First-principles data

Q: What does r2SCAN+rVV10 give for a free-standing (001) film of 6 cation layers cut from monoclinic (P21/c) Hf0.5Zr0.5O2 (Hf and Zr in alternate planes, 2×1 cell, bare, doped with 1 Ti for Hf per 53 Å² cell, dopants in the outermost cation layer at the face with the lower vacuum level before doping) (remark: not checked against measurements; includes a lasting rearrangement of the host)?
A: The solution energy E$_{sol}$ referenced to rutile-phase TiO$_{2}$ and monoclinic HfO$_{2}$ is -0.557 eV per Ti and the vacuum-level offset relative to its undoped value (high-E$_{vac}$ face minus low-E$_{vac}$ face, labelled prior to doping) is -0.35 eV.